Computed values

r2SCAN with HSE06 band edges run on cubic InAl₃P₄ (P4̄3m, No. 215), W dopant on an In site (WIn), alloy with an ordered atomic arrangement (remark: a further charge may be stable; a charge may not be stable) finished: maximum stable charge state, q_max = 2 e